crystal, case, theory, remark, result
"SiO₂ (amorphous, densified)", "one HF molecule, at the migration bottleneck of one glass model, inside a ring with 10 Si and 10 O members, centred 1.78 Å from the nearest atom before gas insertion, tightest contact 1.57 Å from guest H to host O", transition-state theory on r2SCAN+rVV10, not checked against measurements; the glass is a bond-switching model; may hold only below about 10^4 Pa; uncertain by an order of magnitude or more; a real film may be far more permeable, base-10 logarithm of the gas permeability of that cell in mol/(m·s·Pa) at 25 °C in the dilute limit -25.6
"InGaZnO₄ (amorphous, low density, 4.75 g/cm³)", "In atom (neighbours O at 2.05, 2.09, 2.09 and 2.15 Å; H at 1.85 Å; nearest metal Ga at 2.91 Å; 1.85 Å from the defect) at interstitial H (charge 0; as H on metal; nearest metals In at 1.8 Å, Ga at 3.0 Å, Ga at 3.6 Å, Zn at 3.6 Å and Zn at 4.3 Å)", HSE06 on r2SCAN geometries, a learned potential made the glass; the structure isn't a minimum in HSE06; this method's Ga and In couplings were 30 to 70% too small in two measured radicals; the isotropic part lacks core polarization; this form is never the stable one in HSE06, ¹¹⁵In hyperfine tensor average (A_xx + A_yy + A_zz)/3 -950 MHz; ¹¹⁵In A-tensor principal value (smallest by absolute value) -902 MHz; middle eigenvalue of the In-115 hyperfine matrix (ordered by magnitude) -957 MHz; ¹¹⁵In A-tensor principal value (largest by absolute value) -989 MHz